Computed values

Within r²SCAN, Sc$_5$PtZn$_4$ (space group #123) is found to have a Fermi-level density of states of 0.67 per eV per atom.